binary-encounter-Bethe (BEB) theory on G0W0 levels//ωB97X-D3(BJ) gives gaseous Ta(OMe)3 (name: trimethoxotantalum) (remark: not checked against measurements) a total electron-impact ionization cross section Q_ion(50 eV) of 20.2 Å², a total electron-impact ionization cross section Q_ion(70 eV) of 21.2 Å², a total electron-impact ionization cross section Q_ion(100 eV) of 20.7 Å², a total electron-impact ionization cross section Q_ion(200 eV) of 16.6 Å², a total electron-impact ionization cross section Q_ion(500 eV) of 9.83 Å² and a total electron-impact ionization cross section Q_ion(1000 eV) of 5.99 Å².
r2SCAN+rVV10 predicts that one adsorbed H atom on an Mo(100) substrate (remark: not checked against measurements; the slab's magnetism may be an artefact) has an E_ads (vs. isolated atom, negative = bound) of -3.185 eV.
r2SCAN+rVV10//rev-vdW-DF2 gives an adlayer of Al(CH3) on Al/Ru-terminated RuAl(110) (1.01 nm² cell) (remark: not checked against measurements; lies above a mixture of thinner and denser layers in rev-vdW-DF2; the slab's lower magnetic state isn't used) an E_form per adsorbate (mean, 2.0 nm⁻², reference states Al(s), CH₄(g), H₂(g)) of -1.21 eV, an E_form per adsorbate (mean, 3.9 nm⁻², reference states Al(s), CH₄(g), H₂(g)) of -1.32 eV and an E_form per adsorbate (mean, 5.9 nm⁻², reference states Al(s), CH₄(g), H₂(g)) of -1.34 eV.
r2SCAN on r2SCAN+rVV10 geometries gives an N atom (in C12H31MoN4, which has no bond to the surface; bonded to C and Mo; one of 2 alike) of reacted Mo(NtBu)2(NMe2)2 (turned into C12H31MoN4 (with H from the slab, with no bond to the surface)) on Ru(0001), with a full layer of H in fcc hollows (coverage 0.63 per nm²) (remark: other products may be lower) a ground-state q_Bader(N) of -1.15 e and a spread of initial-state N 1s binding-energy shifts over like sites (maximum minus minimum) of 0.15 eV.